With PBEsol ΔSCF on r²SCAN+rVV10 geometries, we obtain for a surface Ta atom (bonded to 4 N, and to O of the adsorbate; 0.1 Å below the adsorbate-free surface's top heavy atom) beside adsorbed atomic O on clean, distorted cubic TaN(100) surface (θ = 0.65 nm⁻²) (remark: its lab check passed, but had no case like this; the thin slab distorts; the surface is metastable, as it has a lower form; a lower magnetic state wasn't used; the slab is probably too thin, so it may be 0.4 eV off; its calibration, in a metal, may not carry over; a bond of the surface opens) a Ta 4f7/2 BE (vs. E$_F$, one-point calibration to experiment) of 23.86 eV.
With r²SCAN ΔSCF on r²SCAN+rVV10 geometries, we obtain for a surface Ta atom (bonded to H and 10 Ta, and to C and Cl of the adsorbate; 0.1 Å above the adsorbate-free surface's top heavy atom) beside reacted AlMe2Cl (split into C2H5Al (on Ta), H (on Ta) and Cl (on Ta)) on bare Ta(110) slab (θ = 0.81 nm⁻²) (remark: its lab check passed, but had no case like this; other products may be lower) a Ta 4f7/2 BE (vs. E$_F$, one-point calibration to experiment) of 22.44 eV, a Ta 4f7/2 CLS relative to the substrate component of 0.88 eV, a ΔBE_initial(Ta 4f7/2) vs. substrate peak of 0.98 eV and a relaxation contribution to the Ta 4f7/2 chemical shift with respect to the substrate peak of -0.10 eV.